compound & space group & theory & remark & energy relative to the composition-weighted average of Ta4WCr and V4WCr in their P4/mmm forms [meV atom⁻¹] \\
\hline
TaV7W2Cr2 & I4mm & rVV10 & doubtful: it includes the strain energy of another functional's geometry & 14.68 \\